{"formula": "SnCdPAs", "sg": "I212121", "case": "biaxial ε_∥ = -1%, (100) plane", "xc": "r2SCAN+D3(BJ)-ATM", "E_strain [meV atom⁻¹]": 1.342, "⟨σ_∥⟩ (tension positive) [GPa]": -0.817}
{"formula": "perovskite TaKO3", "case": "biaxial ε_∥ = -0.75%, (110) plane", "xc": "DFT-PBEsol", "E_strain [meV atom⁻¹]": 2.009, "⟨σ_∥⟩ (tension positive) [GPa]": -3.146}
{"formula": "Sc2GaN3", "sg": "P-3m1", "case": "+1% biaxial strain in the (0001) plane, other dimensions held", "xc": "DFT-PBEsol", "E_strain [meV atom⁻¹]": 3.292, "⟨σ_∥⟩ (tension positive) [GPa]": 5.323}
{"formula": "MgCd2Zn2S5", "sg": "Imm2", "case": "+1% biaxial strain in the (001) plane", "xc": "BLYP", "E_strain [meV atom⁻¹]": 1.058, "⟨σ_∥⟩ (tension positive) [GPa]": 0.607}